First-principles data

DFT-LDA gives the (010) surface of Sn5BiSe6 (space group C2/m) (6.2 Å film) (remark: doubtful) a density of states N(E) averaged over approximately E<sub>F</sub> ± 0.2 eV of 0.251 states/eV per atom.
DFT-LDA gives a (010)-oriented surface of Ta-W-Mo compound Ta<sub>3</sub>W<sub>2</sub>Mo<sub>3</sub> (space group Immm) (9.0-Å-thick slab) (remark: doubtful) a density of states N(E) averaged over approximately E<sub>F</sub> ± 0.2 eV of 0.627 states/eV per atom.
MS-B86bl gives RuPt4Pd (space group P4/mmm) a density of states N(E) averaged over approximately E<sub>F</sub> ± 0.2 eV of 1.358 states/eV per atom.
DFT (PBEsol) predicts that the (100) surface of YTaAl (space group P4/nmm) (4.1 Å film) has a density of states N(E) averaged over approximately E<sub>F</sub> ± 0.2 eV of 1.087 states/eV per atom.
PBEsol+SOC predicts that a (0001)-oriented surface of cobalt silicide Co<sub>2</sub>Si<sub>3</sub> (space group P-3m1) (4.6-Å-thick slab) (remark: doubtful: a missing or small moment may come from starting with too little spin, or none) has a density of states N(E) averaged over approximately E<sub>F</sub> ± 0.2 eV of 0.698 states/eV per atom.
DFT (PBEsol) gives a (100)-oriented surface of Sc-Ru-Co compound Sc<sub>4</sub>RuCo (space group I422) (9.4-Å-thick slab) a density of states N(E) averaged over approximately E<sub>F</sub> ± 0.2 eV of 0.889 states/eV per atom.
DFT (PBEsol) gives a (010)-oriented surface of Fe-Co-Pt compound FeCoPt<sub>2</sub> (space group Cm) (4.0-Å-thick slab) a density of states N(E) averaged over approximately E<sub>F</sub> ± 0.2 eV of 1.094 states/eV per atom, a spin polarisation near the Fermi level of -66.81 % and a maximum atom-resolved spin moment of 3.054 μ_B.
r²SCAN+SOC predicts that a (100)-oriented surface of gold tin antimonide AuSn<sub>5</sub>Sb<sub>4</sub> (space group I4/mmm) (8.5-Å-thick slab) (remark: doubtful) has a density of states N(E) averaged over approximately E<sub>F</sub> ± 0.2 eV of 0.438 states/eV per atom.